formula  symmetry  case  functional  remark  result
SnCu2Te3  Cm  S incorporated on the Te sublattice (next to 3 Cu and 1 Sn), 1 out of 15  LDA  -  density of states within about 0.4 eV of the Fermi energy 0.226 states/eV per atom
SnTaS3Se  P3m1  P incorporated on the S sublattice (site 2 of 3), 1 out of 12  rVV10  -  density of states within about 0.4 eV of the Fermi energy 0.409 states/eV per atom
Al2CaSi2  P6_3/mmc  -  SOGGA  -  density of states within about 0.4 eV of the Fermi energy 0.220 states/eV per atom
MgScIrPt  P4mm  -  r2SCAN+SOC  -  density of states within about 0.4 eV of the Fermi energy 0.224 states/eV per atom
Sn4Si4C3Ge5  P1  -  OFR2  -  density of states within about 0.4 eV of the Fermi energy 0.101 states/eV per atom
Nb2PdS6  C2/m  Te incorporated on the S sublattice (site 2 of 3), 1 out of 18  r2SCAN+D3(BJ)  -  density of states within about 0.4 eV of the Fermi energy 0.144 states/eV per atom
ZrAgZn2  Cmcm  -  LDA  -  density of states within about 0.4 eV of the Fermi energy 0.519 states/eV per atom
SnZnCu2Se2Te2  Fmm2  Co incorporated on the Cu sublattice, 1 out of 8  LDA  doubtful: the run may have ended in a false, metastable or unconverged electronic or spin state  density of states within about 0.4 eV of the Fermi energy 0.359 states/eV per atom; net μ_spin per cell 0.000 Bohr magnetons; highest spin magnetic moment among all atomic sites 0.000 Bohr magnetons
ordered Hf4.5Zr6.5TaN12  P31m  middle pair  r2SCAN  -  density of states within about 0.4 eV of the Fermi energy 0.266 states/eV per atom
YSc2AlC  P4/mmm  -  r2SCAN  doubtful: the average over energy may be far from the value at the Fermi level itself, and can even change the other way  density of states within about 0.4 eV of the Fermi energy 0.294 states/eV per atom
PtZr2Si2  P4/mbm  Ir incorporated on the Pt sublattice, 1 out of 6  BEEF-vdW  -  density of states within about 0.4 eV of the Fermi energy 0.455 states/eV per atom
PtRuBaO6  P312  neutral native O interstitial, 27-atom simulation cell  r2SCAN  -  density of states within about 0.4 eV of the Fermi energy 0.312 states/eV per atom; near-EF spin polarization 75.76 %; net μ_spin per cell 6 Bohr magnetons; highest spin magnetic moment among all atomic sites 1.450 Bohr magnetons
FeSi2  P4/mmm  Ag substituting for Si, 1 in 16  r2SCAN  -  density of states within about 0.4 eV of the Fermi energy 0.269 states/eV per atom
Sc3Mn2IrSnGe2  Amm2  -  BLYP  -  density of states within about 0.4 eV of the Fermi energy 0.774 states/eV per atom; near-EF spin polarization -27.95 %; highest spin magnetic moment among all atomic sites 2.999 Bohr magnetons
Al5Cr2Hf  C2/m  -  HSEsol+SOC  -  density of states within about 0.4 eV of the Fermi energy 0.350 states/eV per atom
Ru2SrGe2  I4/mmm  As incorporated on the Ge sublattice, 1 out of 10  HSE06  -  density of states within about 0.4 eV of the Fermi energy 0.329 states/eV per atom
TiHf2Se4Te2  -  neutral Te vacancy defect (next to 1 Hf and 2 Ti) in a sheet, 27-atom simulation cell  HISS  -  density of states within about 0.4 eV of the Fermi energy 0.092 states/eV per atom
1T-TiSe2  P-3m1  Ca incorporated on the Ti sublattice, 1 out of 9  r2SCAN  doubtful: the average over energy may be far from the value at the Fermi level itself, and can even change the other way  density of states within about 0.4 eV of the Fermi energy 0.268 states/eV per atom
Ga4N2PAs  Cm  neutral N-on-P antisite defect, 32-atom simulation cell  r2SCAN+SOC  -  density of states within about 0.4 eV of the Fermi energy 0.072 states/eV per atom
Nb2TaHf9O3  P-3m1  -  PBEsol  -  density of states within about 0.4 eV of the Fermi energy 0.682 states/eV per atom
HfZr4N  P-1  -  HSE06  -  density of states within about 0.4 eV of the Fermi energy 0.539 states/eV per atom
Al3Ni5  Cmmm  -  TASK  -  density of states within about 0.4 eV of the Fermi energy 0.416 states/eV per atom
Mg6ZnGa  I4/mmm  Tl substituting for Ga, 1 in 5  HSE06  doubtful  density of states within about 0.4 eV of the Fermi energy 0.334 states/eV per atom
Ta5W2VC8  Cm  neutral Ta vacancy (site 1 of 5), 48-atom cell  PBEsol  -  density of states within about 0.4 eV of the Fermi energy 0.349 states/eV per atom